First-principles data

[GGA-PBEsol] CrMoWC3 in P3m1, no. 156: lowest optical phonon at the zone centre (negative if imaginary) = 174.9 cm⁻¹
[GGA-PBEsol] AlRu2Si in P4/mmm, no. 123: lowest optical phonon at the zone centre (negative if imaginary) = 122.0 cm⁻¹
[PET-OMat-S (machine-learned potential)] Mo2IrCo in P4/mmm: lowest optical phonon at the zone centre (negative if imaginary) = 117.8 cm⁻¹
[PET-OMat-S (machine-learned potential)] RhCo in P2/m: lowest optical phonon at the zone centre (negative if imaginary) = 102.3 cm⁻¹
[GGA-PBEsol] HgBeS2 in I-42d, no. 122: lowest optical phonon at the zone centre (negative if imaginary) = 45.05 cm⁻¹
[GGA-PBEsol] ZnCuScMg in F-43m, no. 216: lowest optical phonon at the zone centre (negative if imaginary) = 108.4 cm⁻¹
[GGA-PBEsol] InGa3N2As2 in Cm: lowest optical phonon at the zone centre (negative if imaginary) = 30.53 cm⁻¹
[GGA-PBEsol] Ni4CoFe in Pmm2, no. 25: lowest optical phonon at the zone centre (negative if imaginary) = 108.0 cm⁻¹
[PET-MAD-S 1.6 (machine-learned potential)] Hf2PdGe2 in P4/mbm: lowest optical phonon at the zone centre (negative if imaginary) = -41.22 cm⁻¹
[PET-MAD-S 1.6 (machine-learned potential)] InAu5Y4 in P4/mmm, no. 123: lowest optical phonon at the zone centre (negative if imaginary) = 24.90 cm⁻¹
[EAM (force field)] AuWTa in P4/nmm, no. 129 (remark: doubtful: it relaxed to a cell whose proportions differ from the given one's by over 8%): lowest optical phonon at the zone centre (negative if imaginary) = 66.31 cm⁻¹
[PET-MAD-S 1.6 (machine-learned potential)] Fr5HF4 in I4/m, no. 87: lowest optical phonon at the zone centre (negative if imaginary) = 26.17 cm⁻¹